Simulation summary

Formula  System  Functional  Remark  Incorporation energy (negative if favourable) [eV]
clean (110) face of GaSb  reaction Mg (adatom) + Ga (top layer) → Mg (top layer) + Ga (adatom) (incorporation of an adatom), lateral cell area of 1.58 nm²  r²SCAN+rVV10  not checked against measurements; includes a rearrangement of the surface  -0.29
clean Ge(001)-(2×1)  reaction Bi (adatom) + Ge (top layer) → Bi (top layer) + Ge (adatom) (incorporation of an adatom), lateral cell area of 2.56 nm²  RPBE//r²SCAN+rVV10  not checked against measurements  -0.25
clean Si(001)-2×1, with its top layer of As  reaction S (adatom) + As (top layer) → S (top layer) + As (adatom) (incorporation of an adatom), 2.36 nm² cell  RPBE//r²SCAN+rVV10  not checked against measurements; includes a rearrangement of the surface  0.55